Calculated properties

crystal, symmetry, case, functional, lowest zone-centre optic mode frequency (negative when imaginary) [cm-1]
ZrCoNi4, F-43m, under 2.5 GPa pressure, PET-OMat-S (machine-learned potential), 90.97